DFT results

bare Ge(001)-2×1, band of the Ge-H stretch of GeH bonded to three Ge (one mode per cell) at the reacting site after the step AsH3(g) → AsH2* + H* (at the two atoms of one dimer (bare Ge and bare Ge)), 2.6 nm² cell
functional: r2SCAN+rVV10
remark: the product may have lower forms
harmonic vibrational frequency: 2053 cm-1
0→1 transition wavenumber (Morse oscillator estimate): 1971 cm-1
harmonic frequency ω of the deuterated analog (D for H): 1461 cm-1

4H-SiC, chlorine–beryllium complex (Cl_C–Be_Si), 4H polytype, charge -1, on the Si site with 4 C at 1.88 to 1.89 Å and the C site with 4 Si at 1.88 to 1.90 Å
functional: DFT (r2SCAN)
remark: such values missed their lab check; the frozen core may make Si's shifts 10 to 20% too large
Si 2p ΔBE (initial state, defective minus perfect crystal, 2-atom average at 2.8 Å from the defect center): 0.66 eV
initial-state Si 2p core-level binding energy shift relative to the pristine crystal, averaged over 2 atoms at 3.1 Å from the defect center (lower value of 2 inequivalent site types at that distance): -0.57 eV
average initial-state Si 2p core-level shift (CLS, binding-energy scale) from pristine bulk for 3 atoms in the shell 3.1 Å from the defect center, higher in value of the shell's 2 environments: -0.38 eV
Si 2p binding energy shift relative to defect-free bulk in the initial-state approximation (single atom 3.2 Å from the defect centre): -1.00 eV
Si 2p ΔBE (initial state, defective minus perfect crystal, 3-atom average at 3.7 Å from the defect center): -0.50 eV

hydroxylated (101) face of α-cristobalite SiO2 with 4.9 OH nm⁻² present as single silanols, band of the bend of OH bonded to Si (mixed with the Si-O stretch of OH bonded to Si; one mode per cell) at the reacting site after the step O-HfCl3* + H2S → O-HfCl2(SH)* + HCl (earlier: HfCl4 binds at O-H and loses Cl as HCl), 1.6 nm² cell
functional: rev-vdW-DF2
remark: such values missed their lab check in r2SCAN+rVV10; the product may have lower forms
harmonic vibrational frequency: 1006 cm-1

Hf0.75Zr0.25O2:Ga (Pca2₁, 12.5% cation-site substitution, 3.12% of O sites vacant for charge balance), stress-free, one quasi-random Hf21Zr7Ga4O62 cell, uniform polarization reversal with the polar and spacer layers swapping roles
functional: HSE06 on r2SCAN+rVV10 geometries
remark: not checked against measurements
ferroelectric switching energy barrier: 62.8 meV per formula unit

alpha-Al2O3, ruthenium interstitial defect, charge 0, spin 1, about S6 symmetry, nucleus: Al with 6 O at 1.85 to 2.01 Å, 2.81 Å from the atom with the most spin, mean of 6 alike
functional: hybrid DFT (HSE06)
remark: the ground state is unsure; the isotropic part lacks core polarization
aluminum-27 A-tensor principal value closest to zero: -0.31 MHz
intermediate-magnitude principal value of the ²⁷Al hyperfine tensor: -2.40 MHz
principal ²⁷Al hyperfine coupling of largest magnitude: -2.50 MHz

GaN, vacancy–silicon complex (Va_Ga–Si_Ga), charge -2, C1 symmetry, local vibrational mode: the highest of 6 found about its light atoms, mainly a stretch of N-Si
functional: DFT (r2SCAN)
remark: the defect has a further local mode, which wasn't calculated
normalized kinetic energy distribution (KED) weight in the mode for a neighboring N atom 1.69 Å away from the defect's Si: 0.72
fractional contribution of the defect's silicon atom to the kinetic energy of the mode: 0.24
tilt of the defect Si atom's oscillation direction away from the c-axis: 68 deg

amorphous InGaZnO_x (In/Ga/Zn molar ratio 1/3/6), O atom (neighbours Ga at 1.90 Å (which has 4 O), Zn at 1.97 Å (4 O), Zn at 2.03 Å (3 O), In at 2.17 Å (5 O); 2.61 Å from the defect) at an O vacancy (charge 0; the missing O was bonded to 1 Ga and 3 Zn; nearest metals Ga at 1.6 Å, Zn at 1.7 Å, Zn at 1.8 Å, Zn at 2.7 Å and Zn at 3.0 Å)
functional: HSE06 on r2SCAN geometries
remark: such values missed their lab check; a learned potential made the glass
¹⁷O quadrupole coupling C_Q (eQV_zz/h): 2.24 MHz
ηQ: 0.06

GaP, phosphorus-on-gallium antisite, charge 0, C3v symmetry, local vibrational mode: the 2nd highest of 3, mostly of atoms other than the defect's P, 2-fold degenerate, in a phonon gap
functional: PBEsol at r2SCAN's lattice
remark: its lab check passed, but had no case like this
vibrational wavenumber in the harmonic approximation using a cell with 64 sites and a single k point: 306 cm-1

a-Hf0.5Zr0.5O2 on a-SiO2, O atom (bonded to 1 Zr at 2.05 Å and 2 Hf at 2.11 to 2.13 Å; 5.1 Å from the defect's centre; 2.8 Å into the amorphous Hf0.5Zr0.5O2 from the interface) at an O vacancy (charge 0; 5.6 Å into the amorphous Hf0.5Zr0.5O2 from the interface) in a stack
functional: PBEsol ΔSCF on HSE06 geometries
remark: atoms' shifts narrowly missed their lab check; one small model of the interface; includes a wider rearrangement of the stack
O 1s core-level shift with respect to the mean binding energy in the interior of a-Hf0.5Zr0.5O2 without the defect: -0.06 eV
oxygen 1s chemical shift excluding final-state screening, referred to the average photoemission line inside the amorphous Hf0.5Zr0.5O2 film without the defect: -0.12 eV
final-state contribution to the O 1s core-level shift relative to the mean line inside defect-free amorphous Hf0.5Zr0.5O2: 0.06 eV

AuAl2 (Fm-3m, No. 225), bound Br–vacancy pair, with the vacancy on the Al site,
functional: RPBE on rescaled r2SCAN geometries
remark: not checked against measurements; the lowest interstitial has a host atom off its site, which may take a high barrier to reach; in the undisturbed crystal it would dissolve less, bind to vacancies much more strongly and perhaps move faster
base-10 logarithm of the number of vacancies per host atom needed to bind half of the bromine atoms at 100 °C: -30.3
base-10 logarithm of the number of vacancies per host atom needed to bind half of the bromine atoms at 400 °C: -16.7
base-10 logarithm of the number of vacancies per host atom needed to bind half of the bromine atoms at 800 °C: -10.3

AlN, yttrium–beryllium complex (Y_Al–Be_Al), charge 0, spin 1/2, about C1 symmetry, nucleus: N with 1 Be at 1.79 Å and 3 Al at 1.88 to 1.89 Å, 2.61 Å from the atom with the most spin
functional: PBEsol on HSE06 geometries
¹⁴N isotropic hyperfine coupling constant: 13.7 MHz
axial part b of the ¹⁴N hyperfine interaction (A∥ = a_iso + 2b): 9.19 MHz
¹⁴N nuclear quadrupole coupling constant: 1.37 MHz
Voronoi spin population of the atom: 0.184 electrons

Al3Ta (I4/mmm, No. 139), vacancy–oxygen complex (Va_Al–O_i), vacancy on the 4d Al site, D022 structure
functional: DFT (r2SCAN)
remark: not checked against measurements
formation energy relative to the most stable O site in the extreme Al-rich limit, where a native defect has zero formation energy: 3.63 eV
formation energy relative to the most stable O site in the extreme Ta-rich limit, where a native defect has zero formation energy: 0.77 eV
relative formation energy of O (most stable site = 0) at chemical potentials midway between the two limits: 1.98 eV

diffusion of the pair of substitutional P and a vacancy on Si sites along the (011) twin boundary in MnP-type NiSi
functional: DFT (PBEsol)
remark: not checked against measurements
E_seg relative to the same defect in bulk NiSi (negative = bound): -0.31 eV

amorphous InGaZnO_x (In/Ga/Zn molar ratio 3/1/2), O atom (bonded to 1 In, 1 Ga and 2 Zn; 3.05 Å from the defect) at interstitial H (charge -1; as H on metal; nearest metals Ga at 1.7 Å, In at 1.9 Å, In at 2.3 Å, Zn at 3.2 Å and Ga at 3.5 Å)
functional: DFT (r2SCAN)
remark: such values missed their lab check; a learned potential made the glass; usually not the lowest form at this charge
¹⁷O quadrupole coupling C_Q (eQV_zz/h): -2.16 MHz
ηQ: 0.73

NiSi2 (Fm-3m), Cu migration by the vacancy mechanism, on Ni's site, paired with a vacancy of Ni, rich limits set by the pure elements or spontaneous vacancies, ignoring other compounds
functional: RPBE on r2SCAN geometries
remark: the same calculation in r2SCAN missed its lab check; an upper bound; diffusion in real samples may be far faster
activation energy of diffusion with equilibrium vacancies, Ni-rich: 5.03 eV
activation energy of diffusion with equilibrium vacancies, Si-rich: 4.09 eV

TS for the homogeneous vapor-phase exchange of ligands that converts NbI5 and TiCl4 into NbClI4 and TiCl3I, singlet path, step 1 of 2
functional: ωB97X-D3(BJ)
scissile Nb–I bond distance: 2.66 Å
bond order (Mayer) of the Nb–I bond broken on going from reactants to products: 1.18
scissile Ti–Cl bond distance: 2.18 Å
bond order (Mayer) of the Ti–Cl bond broken on going from reactants to products: 1.04
Nb-Cl internuclear distance for the bond formed in going from reactants to products: 3.22 Å
Mayer bond order for the niobium–chlorine bond established in the course of the reaction: 0.18